Computed values

Within r2SCAN meta-GGA, Ge_i migration in diamond-cubic carbon (q=0, unpaired electrons: 2) (remark: If the spin changes on the way, to 0 unpaired electrons, the barrier in r2SCAN could be as low as 7.22 eV, or lower if opposite spins part; If the spin changes on the way, to 0 unpaired electrons, the barrier in HSE06 could be as low as 7.20 eV, or lower if opposite spins part) is found to have a migration barrier (in all three dimensions) of 7.82 eV.

Within r2SCAN meta-GGA, V_Ga-mediated Si_Ga diffusion in wurtzite gallium mononitride (q=-2) is found to have a migration barrier (within the (0 0 1) plane) of 3.48 eV, a top of the highest hop in which the guest moves of 3.48 eV and a upper bound on the migration barrier (in all three dimensions) of 3.96 eV.

Within CCSD(T) embedded in RPA+, V_O migration in rocksalt strontium monoxide (q=+2) (remark: not checked against measurements) is found to have a migration barrier (one hop, over the shortest distance, 3.65 Å) of 1.70 eV.

Au migration by the interstitial mechanism in TiO2 (rutile, charge +1) was studied in RPA+ on r2SCAN's orbitals (remark: this method missed its lab check), where its migration barrier (along [0 0 1]) equals 0.57 eV.

V_Sr migration in tetragonal strontium titanium oxide (q=-2) was studied in RPA+ on HSE06's orbitals (remark: In 80 sites r2SCAN's value is 4.28 eV, so it may not be converged with the cell's size; r2SCAN's value in the smaller cell, where this and the later corrections are taken, differs from the larger cell's by 0.20 eV; not checked against measurements), where its migration barrier (one hop, over the second shortest distance, 3.91 Å) equals 4.22 eV.

Within r2SCAN meta-GGA, F_i migration in zircon-type ZrSiO4 (q=+1) (remark: At the highest saddle the closed shell isn't the lowest electronic state) is found to have a migration barrier (along [0 1 0]) of 1.71 eV and a upper bound on the migration barrier (in all three dimensions) of 1.87 eV.

V_Ca migration in MnCa2SbO6 [P21/m] (ion charge: 2, path: the easiest) was studied in HSE06 on a learned potential's paths, where its migration barrier equals 2.38 eV.

Ru migration by the interstitial mechanism in SiC [F-43m] (3C, charge +2) was studied in r2SCAN meta-GGA, where its migration barrier (in all three dimensions) equals 3.18 eV.

La_i migration in rutile germanium oxide (q=+3) was studied in HSE06 hybrid DFT (remark: r2SCAN's barrier changed by -0.31 eV from the smaller supercell to the larger, so it may not be converged in the cell's size; In r2SCAN a form with the displaced host atom further from the guest, or the host further rearranged, lies up to 0.1 eV below the lowest compact form), where its migration barrier (in all three dimensions) equals 2.27 eV.

O migration by the vacancy mechanism in ZnS [F-43m] (zinc-blende, on S's site, paired with a vacancy of S, charge +2) was studied in r2SCAN meta-GGA, where its migration barrier (in all three dimensions) equals 1.88 eV and its top of the highest hop in which the guest moves equals 1.88 eV.

N_i migration in zincblende zinc monoselenide (q=0, unpaired electrons: 1) was studied in RPA+ on r2SCAN's orbitals (remark: this method missed its lab check), where its migration barrier (in all three dimensions) equals 1.26 eV.

Within r2SCAN meta-GGA, H_i migration in wurtzite aluminium nitride (q=-1) is found to have a migration barrier (along [0 0 1]) of 1.89 eV and a upper bound on the migration barrier (in all three dimensions) of 2.17 eV.

Within r2SCAN on a learned potential's paths, Zn migration by the vacancy mechanism in Ca6Zn16N [Im-3m] (path: the easiest) is found to have a migration barrier of 0.32 eV.

Si migration by the interstitial mechanism in CdTe [F-43m] (zinc-blende, charge 0) was studied in r2SCAN meta-GGA, where its migration barrier (in all three dimensions) equals 0.49 eV.

Within r2SCAN meta-GGA, Al_i migration in zincblende boron monoarsenide (q=+3) (remark: this method missed its lab check) is found to have a migration barrier (in all three dimensions) of 2.11 eV.

Within HSE06 hybrid DFT, Mg_i migration in zincblende zinc telluride (q=+2) is found to have a migration barrier (in all three dimensions) of 0.63 eV.

Si migration by the interstitial mechanism in BN (zinc-blende, charge 0) was studied in r2SCAN meta-GGA (remark: At the highest saddle the closed shell isn't the lowest electronic state; this method missed its lab check), where its migration barrier (in all three dimensions) equals 5.80 eV.

V_Mo migration in A15 AlMo3 (path: the easiest) was studied in r2SCAN on a learned potential's paths, where its migration barrier equals 1.55 eV.

S_i migration in ordered crystalline indium gallium zinc oxide (q=0) was studied in r2SCAN meta-GGA, where its migration barrier (along [0 1 0]) equals 0.59 eV, its upper bound on the migration barrier (within the (0 0 1) plane) equals 0.99 eV and its upper bound on the migration barrier (in all three dimensions) equals 2.42 eV.

Within HSE06 hybrid DFT, V_Zr-mediated La_Zr diffusion in monoclinic zirconium oxide (q=-5) (remark: this method missed its lab check) is found to have a migration barrier (along [0 0 1]) of 2.78 eV.

Cr_i migration in ordered ferroelectric hafnium zirconate (q=+3, unpaired electrons: 3) was studied in r2SCAN meta-GGA, where its migration barrier (along [1 0 0]) equals 3.29 eV, its upper bound on the migration barrier (within the (0 1 0) plane) equals 3.85 eV and its upper bound on the migration barrier (in all three dimensions) equals 4.00 eV.

Within HSE06 hybrid DFT, Sn_i migration in zincblende indium monophosphide (q=0) is found to have a migration barrier (in all three dimensions) of 0.86 eV.

Within HSE06 on a learned potential's paths, Vac_Zn migration in alpha-trizinc divanadate (ion charge: 2, path: the easiest) is found to have a migration barrier of 0.78 eV.

Within r2SCAN meta-GGA, Ge_i migration in β-gallia (q=+4) (remark: In r2SCAN a form with the displaced host atom further from the guest, or the host further rearranged, lies up to 0.1 eV below the lowest compact form; this method missed its lab check) is found to have a migration barrier (along [0 0 1]) of 0.88 eV.